Formula, Case, Theory, Remark, Quadrupole coupling C_Q of ¹⁷O [MHz]
amorphous InGaZnO4 of low density (5.53 g/cm³), "O atom (bonded to 1 In, 1 Ga and 1 Zn; 3.49 Å from the defect) at an O vacancy (charge 0; the missing O was bonded to 2 In and 1 Ga; nearest metals In at 1.9 Å, In at 2.0 Å, Ga at 2.9 Å, Zn at 3.9 Å and Zn at 4.0 Å)", LAK on r2SCAN geometries, such values missed their lab check; a learned potential made the glass, 4.77